DFT results

[r2SCAN] cubic perovskite BaNbO3 (Pm-3m): work of adhesion to Cu(001) by r2SCAN = 1.18 J/m²
[r2SCAN+rVV10] P4mm PbTiO3(210) on I4/m Ba2CaWO6(110): work of separation = 1.82 J/m², shortest distance across = 1.83 Å, interface dipole = 2.00 eV
[r2SCAN] LuNiSn (Pnma): shear modulus = 47 GPa, Young's modulus = 124 GPa
[r2SCAN+rVV10] Pm-3m ZrRu(110) on F-43m CdTe(110): shortest distance across = 2.59 Å, interface dipole = 0.0771 eV